Simulation summary

We ran LDA on orthorhombic tantalum germanide TaGe (Fdd2, #43) and found that its V/N is 17.2 Å³ per atom.

We ran AM05 on La2O2ClI (P4mm) and found that its V/N is 23.0 Å³ per atom.